DFT results

According to WC, tetragonal LaCa(110) (P4/nmm, tetragonal) (thickness t = 10.5 Å) (remark: doubtful) has a density of states within about 0.2 eV of the Fermi level of 1.458 states/eV per atom. At the HSE12 level, the (110) surface of Pd2AgSn (Fm-3m) (4.5 Å film) shows a density of states within about 0.2 eV of the Fermi level of 0.318 states/eV per atom. According to r2SCAN meta-GGA, hexagonal Sn3Rh2IrSc3(10-10) (P-62m, hexagonal) (thickness t = 6.4 Å) has a density of states within about 0.2 eV of the Fermi level of 0.733 states/eV per atom. According to r2SCAN meta-GGA, RhPdAs (P4/nmm) has a density of states within about 0.2 eV of the Fermi level of 0.144 states/eV per atom. According to r2SCAN meta-GGA, tetragonal Au2Pd5Te (I4/mmm, tetragonal) has a density of states within about 0.2 eV of the Fermi level of 0.601 states/eV per atom. At the DFT-LDA level, a (100) slab of Cu3Pd (about 7 Å thick, with lithium in place of the outermost copper) shows a density of states within about 0.2 eV of the Fermi level of 0.393 states/eV per atom. At the DFT (PBEsol) level, the (100) surface of Cs2IrCl4Br2 (I4/mmm) (11.1 Å film) shows a density of states within about 0.2 eV of the Fermi level of 0.833 states/eV per atom, a spin polarisation near the Fermi level of -75.43 % and a largest spin moment on one atom of 0.568 μB. According to r2SCAN meta-GGA, B1 tantalum carbide(001) (thickness t = 6.7 Å) has a density of states within about 0.2 eV of the Fermi level of 0.305 states/eV per atom. According to r²SCAN+SOC, hexagonal Ru3Sc3BP2(10-10) (P-62m, hexagonal) (thickness t = 5.6 Å) has a density of states within about 0.2 eV of the Fermi level of 0.603 states/eV per atom. According to r2SCAN meta-GGA, orthorhombic V3B3C(001) (Cmcm, orthorhombic) (thickness t = 4.4 Å) has a density of states within about 0.2 eV of the Fermi level of 0.514 states/eV per atom. According to DFT (PBEsol), tetragonal CoIr2Ru (I4/mmm, tetragonal) has a density of states within about 0.2 eV of the Fermi level of 1.254 states/eV per atom, a mean Fermi velocity of 4.181 10⁵ m/s, a shear modulus (Hill average) of 212.6 GPa, a Young's modulus (Hill average) of 525.8 GPa, an elastic constant C11 of 543.5 GPa and an elastic constant C12 of 253.3 GPa. At the DFT (PBEsol) level, orthorhombic NbTi3(010) (Amm2, orthorhombic) (thickness t = 9.5 Å) shows a density of states within about 0.2 eV of the Fermi level of 1.508 states/eV per atom. At the HISS level, the (101) surface of Sc3PtNi2 (P4/mmm) (12.0 Å film) shows a density of states within about 0.2 eV of the Fermi level of 0.419 states/eV per atom. At the HSE06 hybrid DFT level, trigonal Ga2Pt2ScSr(11-20) (P-3m1, trigonal) (thickness t = 8.8 Å) shows a density of states within about 0.2 eV of the Fermi level of 0.464 states/eV per atom. According to DFT-LDA, a (100) film of CaMgGa2Al (about 11 Å thick, with In for the outermost Al) has a density of states within about 0.2 eV of the Fermi level of 0.433 states/eV per atom. According to r²SCAN+SOC, the (101) surface of MoSi2-type Ti2Pd (I4/mmm) (8.8 Å film) has a density of states within about 0.2 eV of the Fermi level of 1.006 states/eV per atom. According to HSE06 hybrid DFT, a (11-20) film of YScAu2Ga2 (about 9 Å thick, with Ag for the outermost Au) has a density of states within about 0.2 eV of the Fermi level of 0.351 states/eV per atom. According to HSE06 hybrid DFT, tetragonal Ru3NbTi2(101) (P4/mmm, tetragonal) (thickness t = 8.7 Å) has a density of states within about 0.2 eV of the Fermi level of 0.376 states/eV per atom. According to DFT (PBEsol), the (001) surface of MgRh4Ge6 (I-42m) (4.5 Å film) (remark: doubtful) has a density of states within about 0.2 eV of the Fermi level of 0.783 states/eV per atom. At the r2SCAN meta-GGA level, trigonal Mn4TiZr(10-10) (P-3m1, trigonal) (thickness t = 8.3 Å) shows a density of states within about 0.2 eV of the Fermi level of 1.175 states/eV per atom. According to DFT (PBEsol), the (110) surface of IrRhZnSn (F-43m) (4.4 Å film) (remark: doubtful) has a density of states within about 0.2 eV of the Fermi level of 0.696 states/eV per atom. At the r2SCAN meta-GGA level, tetragonal NiCo3Mn4(110) (P4/mmm, tetragonal) (thickness t = 10.0 Å) shows a density of states within about 0.2 eV of the Fermi level of 0.600 states/eV per atom, a spin polarisation near the Fermi level of 39.98 % and a largest spin moment on one atom of 3.831 μB. According to BEEF-vdW, a (110) slab of GaSc3O (thickness: approx. 13 Å, indexing: ordered cell) has a density of states within about 0.2 eV of the Fermi level of 0.882 states/eV per atom. According to DFT (PBEsol), orthorhombic ZnTa2Ti2(100) (Fmmm, orthorhombic) (thickness t = 6.9 Å) has a density of states within about 0.2 eV of the Fermi level of 1.363 states/eV per atom. According to HSE06 hybrid DFT, orthorhombic Pt5Co (Cmmm, orthorhombic) has a density of states within about 0.2 eV of the Fermi level of 0.491 states/eV per atom, a spin polarisation near the Fermi level of 1.53 % and a largest spin moment on one atom of 2.529 μB. At the optB88-vdW level, a (010) film of Sr3PdCu (about 8 Å thick (on the ordered crystal's own axes), with Ba for the outermost Sr) shows a density of states within about 0.2 eV of the Fermi level of 0.765 states/eV per atom. According to HISS, the (100) surface of BaRh2Zn2 (I4/mmm) (4.5 Å film) (remark: doubtful) has a density of states within about 0.2 eV of the Fermi level of 0.355 states/eV per atom. According to HSE06 hybrid DFT, SrHfPt (P4/nmm) has a density of states within about 0.2 eV of the Fermi level of 0.667 states/eV per atom. According to r2SCAN meta-GGA, orthorhombic NiPt6Mn2(001) (Fmmm, orthorhombic) (thickness t = 17.4 Å) (remark: not the ground state) has a density of states within about 0.2 eV of the Fermi level of 0.757 states/eV per atom, a spin polarisation near the Fermi level of 1.93 % and a largest spin moment on one atom of 4.272 μB. At the optPBE-vdW level, Sc5RuAl4 (P4/mmm) shows a density of states within about 0.2 eV of the Fermi level of 0.390 states/eV per atom. At the vdW-DF2 level, tetragonal ZnMg2Ba3(110) (P4/mmm, tetragonal) (thickness t = 11.6 Å) (remark: doubtful) shows a density of states within about 0.2 eV of the Fermi level of 1.187 states/eV per atom. According to WC, a (11-20) slab of Al2PtCa (film thickness ~9 Å, plane indexed on the ordered lattice, In replacing the outermost Al atoms) has a density of states within about 0.2 eV of the Fermi level of 0.533 states/eV per atom.